Ni2RuPtAl4 in R-3m by DFT (r2SCAN) → electric field gradient (EFG) Vzz at platinum nuclei 2.09 ×10²¹ V/m², quadrupole asymmetry parameter for platinum 0.00
Rb₆OsP₄ (rubidium osmium phosphide) in P6₃mc by r²SCAN+rVV10 → electric field gradient (EFG) Vzz at osmium nuclei -1.20 ×10²¹ V/m², quadrupole asymmetry parameter for osmium 0.40, absolute value of the nuclear quadrupole coupling constant of osmium 25.0 MHz, frequency of the uppermost Os NQR line 12.8 MHz
Gd₅Au₂Sb (gadolinium gold antimonide) in I4/mcm by DFT (r2SCAN) → electric field gradient (EFG) Vzz at gold nuclei -9.01 ×10²¹ V/m², quadrupole asymmetry parameter for gold 0.61, absolute value of the nuclear quadrupole coupling constant of gold 119 MHz, frequency of the uppermost Au NQR line 63.2 MHz
Sc2Au2Zn15 in R-3m by DFT (r2SCAN) → electric field gradient (EFG) Vzz at gold nuclei 2.76 ×10²¹ V/m², quadrupole asymmetry parameter for gold 0.00
intermetallic BaAu₂Al₂ in C2/c by DFT (r2SCAN) → electric field gradient (EFG) Vzz at gold nuclei 35.4 ×10²¹ V/m², quadrupole asymmetry parameter for gold 0.50
intermetallic La₈In₂Ga in Immm by DFT (r2SCAN) → electric field gradient (EFG) Vzz at indium nuclei -5.61 ×10²¹ V/m², quadrupole asymmetry parameter for indium 0.01, absolute value of the nuclear quadrupole coupling constant of indium 105 MHz, frequency of the uppermost In NQR line 17.4 MHz, electric field gradient (EFG) Vzz at gallium nuclei -5.36 ×10²¹ V/m², quadrupole asymmetry parameter for gallium 0.69
intermetallic SrCa₃Pd in Pm-3m by DFT (r2SCAN) → electric field gradient (EFG) Vzz at strontium nuclei 0.00 ×10²¹ V/m², electric field gradient (EFG) Vzz at calcium nuclei -3.87 ×10²¹ V/m², quadrupole asymmetry parameter for calcium 0.00, absolute value of the nuclear quadrupole coupling constant of calcium 3.82 MHz, frequency of the uppermost Ca NQR line 0.818 MHz, electric field gradient (EFG) Vzz at palladium nuclei 0.00 ×10²¹ V/m²
Mg4Pt2Ga3 in C2/m by DFT (r2SCAN) → electric field gradient (EFG) Vzz at platinum nuclei -8.52 ×10²¹ V/m², quadrupole asymmetry parameter for platinum 0.58
RuIrO4 in Cmmm by DFT (r2SCAN) → electric field gradient (EFG) Vzz at iridium nuclei -14.0 ×10²¹ V/m², quadrupole asymmetry parameter for iridium 0.79
intermetallic Sr₂Rh₃PtGa₄ in P-4m2 by DFT (r2SCAN) → electric field gradient (EFG) Vzz at platinum nuclei 25.5 ×10²¹ V/m², quadrupole asymmetry parameter for platinum 0.00
intermetallic TiPtCu in I4mm by DFT (r2SCAN) → electric field gradient (EFG) Vzz at platinum nuclei -17.5 ×10²¹ V/m², quadrupole asymmetry parameter for platinum 0.00
intermetallic Y₂PtCu in Pmn2₁ by DFT (r2SCAN) → electric field gradient (EFG) Vzz at platinum nuclei -19.8 ×10²¹ V/m², quadrupole asymmetry parameter for platinum 0.65
La₂VPt₃Si₄ (lanthanum vanadium platinum silicide) in P-4m2 by DFT (r2SCAN) → electric field gradient (EFG) Vzz at vanadium nuclei 0.16 ×10²¹ V/m²
intermetallic Sr₂Pt₂Sn in Immm by DFT (r2SCAN) → electric field gradient (EFG) Vzz at platinum nuclei 28.8 ×10²¹ V/m², quadrupole asymmetry parameter for platinum 0.85
intermetallic Ba₃Mg₂Ga₂ in Pbcm by DFT (r2SCAN) → electric field gradient (EFG) Vzz at magnesium nuclei 2.01 ×10²¹ V/m², quadrupole asymmetry parameter for magnesium 0.49, absolute value of the nuclear quadrupole coupling constant of magnesium 9.66 MHz, frequency of the uppermost Mg NQR line 2.78 MHz
intermetallic MnAg₃Au₄ in I4/mmm by DFT (r2SCAN) → electric field gradient (EFG) Vzz at gold nuclei 4.15 ×10²¹ V/m², quadrupole asymmetry parameter for gold 0.82